Calculated properties

Formula, Symmetry, System, Functional, Remark, Result
Sr₂CaGa₂As₄, "C2/m, #12", -, DFT (PBEsol), -, formation energy -0.85 eV per atom
Ga2Si2O7, C2/m, -3.6% uniaxial strain along [001], GLLB-SC, doubtful: the differences between the cells may be largely numerical noise or rounding, electron effective mass 0.43 electron masses
WAu₂Ni₂, "C2/m, #12", on the lattice of WPt2Ni2, DFT (r2SCAN), -, calculated band gap 0.00 eV
PbZnSe₂, "I4̄2d, #122", -, GW (G₀W₀@r2SCAN), -, calculated smallest direct gap 1.597 eV
CsCl-type PdIn, -, -, hybrid DFT (HSE06), -, density of states within about 0.2 eV of the Fermi level 0.260 states/eV per atom; mean Fermi velocity 13.87 10⁵ m/s; shear modulus (Hill average) 36.74 GPa; Young's modulus (Hill average) 100.6 GPa; elastic constant C11 153.5 GPa; elastic constant C12 115.1 GPa
MoCu3Te4, P-43m, -, MACE-MPA-0 (machine-learned potential), without LO-TO splitting, highest zone-center phonon 230 cm⁻¹
CsNa2NbO4, I-42m, -, WC, doubtful, hole mass (harmonic mean over directions) 2.364 m_e
SrBi2TiO6, R3, -, DD-r2SCANH, -, extinction coefficient at 589 nm 0.000